Computed values

bare cubic TaN(100), distorted, surface Ta atom (bonded to 5 N, and to O and C of the adsorbate; 0.6 Å below the adsorbate-free surface's top heavy atom; one of 2 alike) beside intact adsorbed W(CO)6, coverage 0.65 per nm²
functional: RPBE ΔSCF on r2SCAN+rVV10 geometries
remark: its lab check passed, but had no case like this; the thin slab distorts; the surface is metastable, as it has a lower form; a lower magnetic state wasn't used; the slab is probably too thin, so it may be 0.4 eV off
core-level Ta 4f7/2 binding-energy shift (relative to the substrate's own line): 0.05 eV